Simulation summary

Q: What does HSE06 give for the (11-20) face of Cd2MgSTe2 in P3m1 (8.8 Å film)?
A: The computed direct gap Eg,dir is 2.510 eV.